At the r2SCAN+rVV10 level, CsZn2ScS4 (P-3m1) shows a calculated density of 4.04 g cm⁻³, a signed distance to the hull of all other phases (positive above) of 63 meV per atom and an atomization energy per atom of 4.03 eV per atom.
At the DFT-r2SCAN level, Sc5Pd9ZnSn4 (No. 82) shows a calculated density of 8.47 g cm⁻³, a signed distance to the hull of all other phases (positive above) of 2 meV per atom, an atomization energy per atom of 4.62 eV per atom and a density of states at the Fermi energy of 0.48 per eV per atom.
According to r2SCAN+rVV10, Ta14W2Bi (No. 139) (NM calculation) has a calculated density of 16.92 g cm⁻³, an atomization energy per atom of 7.95 eV per atom and a density of states at the Fermi energy of 0.911 per eV per atom.
According to MS2, Sr7Mg5Si8O28 (No. 8) has a calculated density of 3.60 g cm⁻³.
According to r2SCAN+rVV10, Ti3Cd2B4 (No. 164) has a calculated density of 6.28 g cm⁻³, a signed distance to the hull of all other phases (positive above) of 18 meV per atom, an atomization energy per atom of 5.50 eV per atom and a density of states at the Fermi energy of 0.22 per eV per atom.
At the DFT-r2SCAN level, ScPdB3 (No. 63) shows a calculated density of 6.11 g cm⁻³, a signed distance to the hull of all other phases (positive above) of 12 meV per atom, an atomization energy per atom of 5.94 eV per atom and a density of states at the Fermi energy of 0.12 per eV per atom.
According to DFT-r2SCAN, Ti2OsAl (No. 225) has a calculated density of 8.59 g cm⁻³, a signed distance to the hull of all other phases (positive above) of 113 meV per atom, an atomization energy per atom of 5.78 eV per atom and a density of states at the Fermi energy of 0.99 per eV per atom.
According to r2SCAN+rVV10, LiCuNi2V2O8 (No. 12) has a calculated density of 4.78 g cm⁻³, a signed distance to the hull of all other phases (positive above) of 26 meV per atom and an atomization energy per atom of 5.43 eV per atom.
According to DFT-r2SCAN, ScCu (No. 63) has a calculated density of 5.14 g cm⁻³, an atomization energy per atom of 4.20 eV per atom and a density of states at the Fermi energy of 0.812 per eV per atom.
At the r2SCAN+D4 level, Ag8C31N24S (P1) shows a calculated density of 2.74 g cm⁻³ and a signed distance to the hull of all other phases (positive above) of 536 meV per atom.
At the DFT-r2SCAN level, Nb31VGe15B (No. 8) shows a calculated density of 8.29 g cm⁻³, a signed distance to the hull of all other phases (positive above) of 24 meV per atom, an atomization energy per atom of 6.09 eV per atom and a density of states at the Fermi energy of 0.35 per eV per atom.
At the r2SCAN+rVV10 level, Li2CuSc2Hf6Te8Se8 (No. 156) (NM calculation) shows a calculated density of 6.73 g cm⁻³, an atomization energy per atom of 4.88 eV per atom and a density of states at the Fermi energy of 0.29 per eV per atom.
According to r2SCAN+rVV10, HgBe2Te3 (No. 119) has a calculated density of 6.38 g cm⁻³ and an atomization energy per atom of 2.98 eV per atom.
According to r2SCAN+rVV10, Y2ZnSe4 (Fd-3m) has a calculated density of 4.99 g cm⁻³, a signed distance to the hull of all other phases (positive above) of 47 meV per atom and an atomization energy per atom of 4.77 eV per atom.
At the DFT-r2SCAN level, TlCu5S3 (No. 63) shows a calculated density of 6.29 g cm⁻³, a signed distance to the hull of all other phases (positive above) of 18 meV per atom and an atomization energy per atom of 3.63 eV per atom.
At the DFT-r2SCAN level, B5C2N5 (No. 2) shows a calculated density of 2.17 g cm⁻³, a signed distance to the hull of all other phases (positive above) of 61 meV per atom and an atomization energy per atom of 6.93 eV per atom.
At the rev-vdW-DF2 level, tellurium disulfide (No. 147) shows a calculated density of 4.28 g cm⁻³.
According to DFT-r2SCAN, KLiLa4Ge2Te3 (No. 156) has a calculated density of 5.04 g cm⁻³ and an atomization energy per atom of 4.35 eV per atom.
At the r2SCAN+rVV10 level, Sc2SbTe (No. 194) shows a calculated density of 5.58 g cm⁻³, a signed distance to the hull of all other phases (positive above) of -15 meV per atom, an atomization energy per atom of 4.72 eV per atom and a density of states at the Fermi energy of 0.61 per eV per atom.
According to r2SCAN+rVV10, PbSiO4 (No. 141) has a calculated density of 7.17 g cm⁻³, a signed distance to the hull of all other phases (positive above) of 117 meV per atom and an atomization energy per atom of 5.11 eV per atom.
At the r2SCAN+rVV10 level, BaTm2Te4 (No. 62) shows a calculated density of 6.82 g cm⁻³ and a signed distance to the hull of all other phases (positive above) of -43 meV per atom.
According to DFT-r2SCAN, ReAu5Bi6Sb6 (No. 147) has a calculated density of 11.03 g cm⁻³, a signed distance to the hull of all other phases (positive above) of 124 meV per atom, an atomization energy per atom of 2.89 eV per atom and a density of states at the Fermi energy of 0.44 per eV per atom.
At the DFT-r2SCAN level, MnNi (No. 129) shows a calculated density of 7.78 g cm⁻³, a signed distance to the hull of all other phases (positive above) of 131 meV per atom, an atomization energy per atom of 4.10 eV per atom and a density of states at the Fermi energy of 0.26 per eV per atom.
At the DFT-r2SCAN level, bismuth dioxide (No. 14) shows a calculated density of 9.00 g cm⁻³, a signed distance to the hull of all other phases (positive above) of 17 meV per atom and an atomization energy per atom of 3.74 eV per atom.
According to DFT-r2SCAN, Zr25Ge6N8Te4 (No. 12) has a calculated density of 6.96 g cm⁻³, a signed distance to the hull of all other phases (positive above) of 40 meV per atom, an atomization energy per atom of 6.20 eV per atom and a density of states at the Fermi energy of 0.36 per eV per atom.
According to DFT-r2SCAN, Pb6Sc7Hf8N12 (P-3m1) has a calculated density of 9.98 g cm⁻³, a signed distance to the hull of all other phases (positive above) of 68 meV per atom, an atomization energy per atom of 6.17 eV per atom and a density of states at the Fermi energy of 0.23 per eV per atom.
According to DFT-r2SCAN, Ba2HfTaO6 (No. 123) has a calculated density of 8.58 g cm⁻³, a signed distance to the hull of all other phases (positive above) of 36 meV per atom, an atomization energy per atom of 6.93 eV per atom and a density of states at the Fermi energy of 0.20 per eV per atom.
According to r2SCAN+rVV10, LaAl3Te6 (No. 130) has a calculated density of 4.92 g cm⁻³, a signed distance to the hull of all other phases (positive above) of 12 meV per atom and an atomization energy per atom of 3.90 eV per atom.
According to r2SCAN+rVV10, Be3Ge2SiAs6 (No. 43) has a calculated density of 4.65 g cm⁻³, a signed distance to the hull of all other phases (positive above) of 0 meV per atom and an atomization energy per atom of 3.84 eV per atom.
At the r2SCAN+rVV10 level, TlZr4Te5 (P3m1) shows a calculated density of 7.67 g cm⁻³, a signed distance to the hull of all other phases (positive above) of 19 meV per atom, an atomization energy per atom of 4.83 eV per atom and a density of states at the Fermi energy of 0.36 per eV per atom.
At the DFT-r2SCAN level, Sr2MnTiO6 (No. 194) shows a calculated density of 5.29 g cm⁻³ and an atomization energy per atom of 5.91 eV per atom.
At the r2SCAN+rVV10 level, Mg2PdO4 (No. 74) shows a calculated density of 4.80 g cm⁻³, a signed distance to the hull of all other phases (positive above) of 18 meV per atom and an atomization energy per atom of 4.76 eV per atom.